Simulation summary

Formula; Space group; System; Method; Result
CaCd2Sb2; No. 164; point defect Zn_{i}; the study of a defect (r2SCAN+rVV10, against HSE06's band edges); "ΔE_f of the defect at midgap under optimal growth conditions for its formation 1.63 eV; interstitial E_f at E_F = E_g/2 (elemental chemical potential) 1.63 eV"
AuLa3N; No. 62; neutral point defect v_{N}; DFT (r2SCAN); vacancy-induced change in total magnetic moment 0.00 Bohr magnetons
Sn2Zr; No. 70; -; DFT (r2SCAN); "shear elastic modulus 61 GPa; elastic modulus (E) 150 GPa"
Al2Ta; No. 62; (012) slab; DFT (r2SCAN); surface energy 1.90 J m⁻²